Simulation summary

PBE predicts that N7Nb2Ti5 (space group C2/m, no. 12) has a cell length a of 10.10 Å, a length of lattice vector b of 3.036 Å and a lattice parameter c of 9.124 Å. PBEsol predicts that InN2Sc (space group P2/m, no. 10) has a cell length a of 5.551 Å, a length of lattice vector b of 3.240 Å, a lattice parameter c of 7.929 Å, a theoretical density of 6.561 g/cc, an avg. NN distance r_NN of 2.255 Å and a conventional-cell β of 90.78 degrees.